Calculated properties

| crystal | system | theory | remark | initial-state contribution to the mean oxygen 1s binding-energy shift from the same atoms in the absence of the defect [eV] |
|---|---|---|---|---|
| low-density amorphous InGaZnO4 (5.24 g/cm³) | 11 O atoms (those within 4 Å of the defect) at interstitial H (charge -1; as H on metal; nearest metals Zn at 1.6 Å, Zn at 1.7 Å, Ga at 3.0 Å, In at 3.1 Å and Zn at 3.1 Å) | r2SCAN | not checked against measurements; a learned potential made the glass; usually not the lowest form at this charge; includes a lasting rearrangement of the glass; without the cell's charged background, about 0.2 eV higher per unit of positive charge | -0.08 |